Simulation summary

| compound | system | functional | remark | C 1s BE (vs. E_F, one-point calibration to experiment) [eV] |
|---|---|---|---|---|
| O-precovered Ru(0001) (0.25 ML, hcp sites, 2×2) | C atom (in C3H9Si; bonded to 3 H and Si; one of 3 alike) of reacted SiMe3Cl (split into C3H9Si (on O) and Cl (on Ru)), areal coverage of 0.99 per square nanometer | PBEsol ΔSCF on r²SCAN+rVV10 geometries | its lab check passed, but had no case like this; other products may be lower | 283.85 |